{"formula": "tetragonal intermetallic IrPt2Ni3Al6", "sg": "No. 99", "case": "V_Ni^0 (next to 8 Al, 1 Ir and 5 Ni), vs. pure elements, 48 atoms/cell", "xc": "SevenNet-l3i5 (machine-learned potential)", "defect formation energy [eV]": 0.92}
{"formula": "rhombohedral intermetallic Ba2CaAu", "sg": "No. 160", "case": "V_Ba^0 (12-fold site), vs. pure elements, 28 atoms/cell", "xc": "hybrid DFT (HSE06)", "remark": "doubtful: it includes the strain energy of another functional's geometry", "defect formation energy [eV]": 0.86}
{"formula": "monoclinic ordered Cd0.6Zn0.4Se0.8Te0.2", "sg": "No. 8", "case": "Se_Cd^0 (site 2 of 3), vs. pure elements, 30 atoms/cell", "xc": "hybrid DFT (HSE06)", "remark": "doubtful: it includes the strain energy of another functional's geometry", "defect formation energy [eV]": 3.14}
{"formula": "orthorhombic intermetallic Pd3Ni3Sn2", "sg": "No. 47", "case": "V_Pd^0 (next to 6 Ni, 2 Pd and 4 Sn), vs. pure elements, 32 atoms/cell", "xc": "DFT (PBEsol)", "defect formation energy [eV]": 1.61}
{"formula": "Sc3ZrO", "sg": "Cm", "case": "neutral Sc vacancy (site 2 of 4), 30-atom cell, from the pure elements", "xc": "r²SCAN+SOC", "remark": "doubtful: it includes the strain energy of another functional's geometry", "defect formation energy [eV]": 2.29}
{"formula": "Sr3Sn4Sb", "sg": "I4/mcm", "case": "neutral Sr vacancy (11-fold site), 32-atom cell, from the pure elements", "xc": "DFT (r2SCAN)", "remark": "doubtful: it includes the strain energy of another functional's geometry", "defect formation energy [eV]": 3.34}
{"formula": "ZnCo2O4", "sg": "Fd-3m", "case": "neutral Zn vacancy, 28-atom cell, from the pure elements", "xc": "DFT (PBEsol)", "defect formation energy [eV]": 3.02}
{"formula": "CoNiCuAl2", "sg": "P3m1", "case": "neutral Co interstitial, 30-atom cell, from the pure elements", "xc": "DFT (LDA)", "remark": "doubtful: it includes the strain energy of another functional's geometry", "defect formation energy [eV]": -1.38}
{"formula": "triclinic Nb4GeSe8", "sg": "No. 2", "case": "Ge_Nb^0 (site 1 of 2), vs. pure elements, 26 atoms/cell", "xc": "r²SCAN+rVV10", "defect formation energy [eV]": 3.75}
{"formula": "hexagonal intermetallic LaCu2Ga3", "sg": "No. 191", "case": "Cu_Ga^0, vs. pure elements, 36 atoms/cell", "xc": "PET-MAD-S 1.6 (machine-learned potential)", "defect formation energy [eV]": 0.15}
{"formula": "tetragonal intermetallic MgZr2In", "sg": "No. 139", "case": "N_i^0, vs. pure elements, 32 atoms/cell", "xc": "r²SCAN+SOC", "defect formation energy [eV]": -2.63}
{"formula": "shandite-type Sn2Co3S2", "case": "V_S^0, vs. pure elements, 28 atoms/cell", "xc": "PET-OMat-S (machine-learned potential)", "defect formation energy [eV]": 2.38}
{"formula": "PbCd5S3Te3", "sg": "Cm", "case": "neutral Pb-on-Cd antisite (site 4 of 5), 36-atom cell, from the pure elements", "xc": "hybrid DFT (HSE06)", "remark": "doubtful: it includes the strain energy of another functional's geometry", "defect formation energy [eV]": 0.79}
{"formula": "LaAg4Zn8", "sg": "C2/m", "case": "neutral C interstitial, 26-atom cell, from the pure elements", "xc": "vdW-DF", "remark": "doubtful: it includes the strain energy of another functional's geometry", "defect formation energy [eV]": 1.71}
{"formula": "monoclinic ordered BiSbS0.5Te2.5", "sg": "No. 8", "case": "Sb_Te^0 (site 5 of 5), vs. pure elements, 30 atoms/cell", "xc": "r²SCAN+D3(BJ)", "defect formation energy [eV]": 0.74}
{"formula": "tetragonal yttrium gold germanide Y8AuGe5", "sg": "No. 82", "case": "V_Y^0 (next to 3 Ge), vs. pure elements, 28 atoms/cell", "xc": "DFT (PBEsol)", "defect formation energy [eV]": 3.01}